Simulation summary

| Formula | Symmetry | System | Functional | Result |
|---|---|---|---|---|
| orthorhombic NiRu₄ | Immm | (001) surface plane, 13.1 Å slab | SOGGA | density of electronic states g(E) within roughly 0.2 eV on either side of the Fermi level 1.131 states/eV per atom |
| monoclinic ZnCsBr₃ | C2/m | (001) surface plane, 5.8 Å slab | PET-MAD-S 1.6 (machine-learned potential) | surface energy 0.1 J/m2 |